bare W(110) versus amorphous Si3N4 with 4.3 NH2 and 4.3 NH per nm², initial uptake of Hf(NO3)4 after the inhibitor (dimethylamino)trimethylsilane (100 Pa; a full layer wherever it stays), precursor at 10 Pa; transition-state theory on rev-vdW-DF2//r²SCAN+rVV10 (no better than guessing on published processes) (remark: this method missed its lab check on sticking probabilities; first steps on ideal surfaces, not a film's selectivity; one patch of a glass that a learned potential made; the limits are for a further step that takes 1 s or no time; the slab has a lower form; this approach missed its lab check on selectivity; uptake on Si3N4 may be too high; uptake on W(110) may be too high); lower limit of log10 of the uptake rate on W(110) over that on Si3N4 (150 °C) 0.0; upper limit of log10 of the uptake rate on W(110) over that on Si3N4 (150 °C) 1.6